DFT results

- Li8Be4Sn3Ge (#215): rSCAN (remark: doubtful: it includes the strain energy of another functional's geometry) energy of formation -0.2 eV per atom
- Cd2Hg3Te5 (Imm2), (100) surface, 4.6 Å film: BEEF-vdW ionization potential 5.4 eV
- CdGePAs (#5), indium-on-germanium substitution (In_Ge), on 1 of 10 sublattice sites: DFT (PBEsol) substitution energy 0.3 eV
- gupeiite (triiron silicide): r2SCAN-L density of states within about 0.4 eV of the Fermi level 0.817 states/eV per atom, spin polarisation near the Fermi level -14.03 %, largest spin moment on one atom 2.529 μB [measured: ordered moment 2.3 μB (D03, for Fe, B site, approximate, neutron diffraction)]
- FrCoBr3 (P63/mmc), neutral Co vacancy, 30-atom cell, from the pure elements: BEEF-vdW (remark: doubtful: it includes the strain energy of another functional's geometry) defect formation energy 1.1 eV
- M-yttrium tantalate, iron-on-tantalum substitution (Fe_Ta), on 1 of 4 sublattice sites: DFT (PBEsol) substitution energy 7.4 eV
- Zr10Ga3Bi3 (#189), tantalum-on-zirconium substitution (Ta_Zr) (next to 3 Bi, 3 Ga and 2 Zr), 10% Ta-doped: DFT (PBEsol) density of states within about 0.4 eV of the Fermi level 0.647 states/eV per atom
- Cs5HBr4 (#69), selenium-on-bromine substitution (Se_Br) (site 2 of 2), on 1 of 12 sublattice sites: HSE06 hybrid DFT (remark: doubtful: the cells may differ in a second way, such as a distortion that only some of them made, so their differences needn't come from the stated change) calculated widest gap near the Fermi level 2.758 eV
- PtAu3 (#166), (11-20)-oriented surface, 7.1 Å thick layer: HSE06 hybrid DFT (remark: doubtful: it includes the strain energy of another functional's geometry) surface energy 1.3 J/m²
- TaPt12In3 (P4/mmm), Zn substituting for In (site 1 of 2), 1 in 6: r2SCAN meta-GGA lattice constant a 3.991 Å, lattice constant c 15.94 Å, mean distance from the doped site to its 12 nearest neighbours 2.787 Å, change in volume per atom -1.043 %
- La3Co3Sb (#176): DFT (PBEsol) net moment 0.3 μB per atom
- LaTa2Ir2 (I4/mmm): HSE06 hybrid DFT density of states within about 0.4 eV of the Fermi level 0.501 states/eV per atom
- YScCSe (#160), neutral interstitial xenon (Xe_i), 64-atom cell, chemical potentials of the pure elements: DFT (PBEsol) defect formation energy 7.8 eV
- Ba2Au3Sn4Ge (#115), neutral vacancy on the barium sublattice (V_Ba), supercell of 30 atoms: HISS density of states within about 0.4 eV of the Fermi level 0.352 states/eV per atom
- Zr2Ni4InGa (#164): DFT (PBEsol) (remark: without LO-TO splitting) top optical phonon 258 cm⁻¹
- Hf3TaRu2 (#123): r2SCAN meta-GGA density of states within about 0.4 eV of the Fermi level 0.595 states/eV per atom